monoclinic HfO2 (P21/c), interstitial B, net spin 1 μB at charge +2 and 0 μB at charge +1, in a metastable form at charge +2
functional: HISS
remark: one charge is never the lowest (negative U); the host also self-traps holes; such values missed their lab check
vertical emission energy for radiative capture of a hole by the defect in charge state +1: 2.12 eV
E_abs for hole photoemission to the valence band from q = +2 (vertical): 5.16 eV

wurtzite aluminum nitride, germanium atom occupying a nitrogen lattice site, total magnetization (μB): 3 for q = +2, 2 for q = +1
functional: r2SCAN
remark: such energies were too low in their lab check
classical (Franck-Condon) emission energy for radiative electron capture at charge +2: 2.95 eV
vertical photoionization energy for electron emission from charge state +1: 4.37 eV
vertical emission energy for radiative capture of a hole by the defect in charge state +1: 0.53 eV
E_abs for hole photoemission to the valence band from q = +2 (vertical): 1.95 eV

β-Ga2O3 (C2/m), Tc on Ga's site, on the Ga site with 6 O neighbours at a mean 2.00 Å, net spin 1 μB at charge +3 and 2 μB at charge +2, in a metastable form at charge +3
functional: HSE06
remark: such energies were too low in their lab check
classical (Franck-Condon) emission energy for radiative electron capture at charge +3: 3.00 eV

low quartz (silica), nitrogen at an interstitial site, total magnetization (μB): 1 for q = 0, 0 for q = -1
functional: HISS
remark: such values missed their lab check
classical (Franck-Condon) emission energy for radiative electron capture at charge 0: 1.26 eV
vertical photoionization energy for electron emission from charge state -1: 6.02 eV
vertical emission energy for radiative capture of a hole by the defect in charge state -1: 2.96 eV
E_abs for hole photoemission to the valence band from q = 0 (vertical): 7.71 eV

beta-Si3N4 (P63/m), Si on N's site next to a vacancy of N, on the N site with 3 Si neighbours at a mean 1.73 Å and the N site with 3 Si neighbours at a mean 1.74 Å, net spin 0 μB at charge +2 and 1 μB at charge +1, in a metastable form at charge +1
functional: HISS
remark: such values missed their lab check
classical (Franck-Condon) emission energy for radiative electron capture at charge +2: 2.23 eV
vertical photoionization energy for electron emission from charge state +1: 4.24 eV
vertical emission energy for radiative capture of a hole by the defect in charge state +1: 2.39 eV
E_abs for hole photoemission to the valence band from q = +2 (vertical): 4.39 eV

wurtzite gallium nitride, titanium at an interstitial site, total magnetization (μB): 1 for q = +3, 2 for q = +2
functional: HISS
remark: such values missed their lab check
classical (Franck-Condon) emission energy for radiative electron capture at charge +3: 0.77 eV
vertical photoionization energy for electron emission from charge state +2: 2.81 eV
vertical emission energy for radiative capture of a hole by the defect in charge state +2: 1.25 eV
E_abs for hole photoemission to the valence band from q = +3 (vertical): 3.29 eV

4H-silicon carbide (P63mc, No. 186), defect pair of a silicon-site vacancy and an oxygen atom occupying a carbon lattice site, hk configuration, C(h) and Si(k) sites, total magnetic moment 1 μ_B for q = +1 and 2 μ_B for q = 0
functional: HISS
remark: may be a broken-symmetry spin state; such values missed their lab check
classical (Franck-Condon) emission energy for radiative electron capture at charge +1: 1.86 eV
vertical photoionization energy for electron emission from charge state 0: 2.54 eV
vertical emission energy for radiative capture of a hole by the defect in charge state 0: 1.14 eV
E_abs for hole photoemission to the valence band from q = +1 (vertical): 1.83 eV

diamond cubic Si (Fd-3m), interstitial Ge, net spin 1 μB at charge +1 and 0 μB at charge 0, in a metastable form at charge +1
functional: r2SCAN
remark: one charge is never the lowest (negative U); such energies were too low in their lab check
classical (Franck-Condon) emission energy for radiative electron capture at charge +1: 0.33 eV
E_abs for hole photoemission to the valence band from q = +1 (vertical): 0.44 eV